Simulation summary

- body-centered cubic Mo(110) with one adsorbed N atom in each surface cell, 112 Å² surface cell: r²SCAN + Boltzmann transport (remark: this method missed its lab check) 1 - p (0 for a specular surface) 0.409, Δρ·d per surface, thick-film limit, averaged over current directions 4.31 μΩ cm nm, thickness-normalized surface resistivity contribution, Δρ·t per surface, thick film, [001] current direction 5.06 μΩ cm nm, thickness-normalized surface resistivity contribution, Δρ·t per surface, thick film, [1-10] current direction 3.57 μΩ cm nm, cross section for diffuse scattering per defect 34.1 Å², surface-defect resistivity increase times thickness, referred to the clean surface, per 1 nm⁻² of defects 3.59 μΩ cm nm
- a rearranged form of amorphous SiO2 with OH, after adsorbing 4.1 HF per nm², 1.45 nm² cell: r²SCAN+rVV10 (remark: a rebuilt layer, which a real surface needn't reach; one patch of a glass that a learned potential made) number of cleaved back bonds in the supercell 7
- atomic F adsorbed on Cu(100), with half a layer of Cl in fourfold hollows (c(2×2)), coverage 0.99 per nm²: r²SCAN+rVV10 surface deformation energy 0.50 eV, E_int between the deformed adsorbate and surface -3.68 eV, nonlocal vdW term of the adsorption energy -0.13 eV, ZPE change on adsorption 0.05 eV, highest harmonic vibrational frequency of the adsorbate 325 cm^-1
- a-InGaZnO4 model prepared by cooling at 270 K/ps, Zn atom (neighbours O at 1.97, 1.99 and 2.07 Å; H at 1.63 Å; nearest metal Zn at 2.91 Å; 1.63 Å from the defect) at an O vacancy holding two H (charge +2; as one H on metal and a hydroxyl; the missing O was bonded to 2 In and 2 Zn; nearest metals Zn at 1.7 Å, Zn at 1.9 Å, In at 2.9 Å, In at 3.4 Å and Ga at 3.5 Å): r²SCAN (remark: not checked against measurements; a learned potential made the glass; includes a lasting rearrangement of the glass; without the cell's charged background, about 0.2 eV higher per unit of positive charge; with the core hole its sign may differ) initial-state chemical shift of the Zn 1s binding energy from its mean in the defect-free film 0.58 eV, initial-state Zn 1s core-level binding energy shift relative to the same atom in the defect-free structure 0.57 eV